DFT results

- Ru substituting for Cu at the coincidence interface of Al-terminated θ-CuAl2(001) with O-terminated α-quartz SiO2(0001), substituting for Cu 2.2 Å from the interface plane, one solute atom per 1.08 nm², matched at 3:5 surface cells, rotated by 15°, SiO2 strained by 3.5% and -0.4%: r²SCAN (remark: not checked against measurements; an idealized interface, with no sites tried inside the SiO2; the partner has distorted) segregation energy from a substitutional site in bulk CuAl2 (negative if bound) -0.58 eV